Compound & Space group & System & Functional & Remark & Result & experiment \\
\hline
Sc$_{2}$TiCO$_{2}$ & P6$_{3}$/mmc, #194 & (20-21)-oriented surface & DFT-r2SCAN & perhaps lowered by a distortion & specific surface energy 1.64 J/m² & - \\
Na$_{5}$Fe$_{4}$(AsO$_{4}$)$_{5}$(SeO$_{4}$) & I-4c2, #120 & - & r2SCAN+rVV10 & - & highest magnetic moment on any atom 3.92 μ_B; magnetization 0.00 T; energy gain of the FM state over the most stable alternative spin configuration -19 meV per magnetic atom & - \\
Ta$_{8}$CuAu$_{3}$ & Pmmm, #47 & - & DFT-r2SCAN & - & shear modulus μ 64 GPa; tensile modulus 174 GPa & - \\
WSi$_{2}$N$_{4}$ & R3m, #160 & - & the study of doping limits (r2SCAN+rVV10, against HSE06's band edges) & - & n-type doping limit (E$_{CBM}$ − E$_{F}$) -0.01 eV & - \\
Y$_{3}$Ni$_{2}$RhSb$_{3}$ & Imm2, #44 & (1 0 0)-oriented surface, spin-restricted & DFT-r2SCAN & - & work function 3.69 eV & - \\
Ca$_{3}$IrN & Pnma, #62 & - & DFT-HSE06 & - & calculated bandgap 0.26 eV & - \\
GdIn$_{10}$GaGe$_{6}$Te$_{36}$ & P1, #1 & - & r2SCAN+rVV10 & - & mean atomic volume 37.5 Å³ per atom & - \\
RaBaWO$_{5}$ & C2/m, #12 & - & DFT-HSE06 & - & calculated bandgap 4.32 eV & - \\
Ba2NiIrO6 & P3m1 & - & r2SCAN+U & - & calculated bandgap 0.00 eV & - \\
Bi$_{2}$Se$_{3}$ (bismuth selenide) & P-3c1, #165 & - & vdW-DF3-opt2 & - & sliding energy barrier 0.86 meV Å⁻²; sliding energy barrier (higher value if there are two interlayer gaps) 0.86 meV Å⁻² & - \\
Ta2WSeS5 & Cm & - & r2SCAN+D4 & - & net magnetic moment μ 0.00 Bohr magnetons per atom & - \\
CdSnAs$_{2}$ (cadmium tin arsenide) & P3m1, #156 & - & r2SCAN+rVV10 & - & shear modulus μ 19 GPa; tensile modulus 50 GPa & CdSnAs2 (I-42d): Young's modulus = 75.3 GPa \\
CaCoNiSi2 & I-4m2 & - & DFT-r2SCAN & - & mean atomic volume 15.1 Å³ per atom & - \\
Li2MgSiTe4 & I-42m & (001) surface & r2SCAN+rVV10 & - & specific surface energy 0.42 J/m² & - \\
Hf$_{3}$Co$_{4}$Sb$_{3}$ & P3m1, #156 & - & DFT-r2SCAN & the magnetic order is undecided & net magnetic moment μ 0.30 Bohr magnetons per atom & - \\
KMnS$_{2}$ & P-1, #2 & - & r2SCANh & - & calculated minimum direct band gap 1.94 eV; crystallographic density D$_{x}$ 2.52 g/cm3; formation energy with respect to competing phases 26 meV per atom & - \\
Na6HfSn2S9 & C2/m & (20-1) surface & r2SCAN+rVV10 & - & specific surface energy 0.59 J/m² & - \\
NaPt$_{8}$ & C2/m, #12 & - & DFT-r2SCAN & - & formation energy per atom -0.10 eV atom⁻¹ & - \\
Sr$_{3}$LaAl$_{8}$Th$_{4}$O$_{24}$ & R32, #155 & (21-31)-oriented surface & r2SCAN+U & - & specific surface energy 1.33 J/m² & - \\
TlBi$_{5}$B$_{10}$O$_{24}$ & Pc, #7 & - & DD-RSH-CAM & - & calculated DD-RSH-CAM band gap 4.75 eV & - \\
Ba4Pt2HfTiO12 & R3m & K on Ba's site & the study of a defect (r2SCAN+rVV10, against HSE06's band edges, with one trapped carrier's self-interaction removed) & - & formation energy of the defect with the Fermi level at mid-gap, under growth conditions that favour it -0.62 eV & - \\
Ca$_{4}$Rh$_{7}$As$_{6}$ & Im-3m, #229 & - & DFT-r2SCAN & - & mean atomic volume 17.1 Å³ per atom & - \\
HgPb$_{3}$ & Pm-3m, #221 & (3 3 1)-oriented surface & DFT-r2SCAN & - & work function 3.91 eV & - \\
Sr2La4Al6O16(O2) & Pm & - & DFT-r2SCAN & - & net magnetic moment μ 0.00 Bohr magnetons per atom & - \\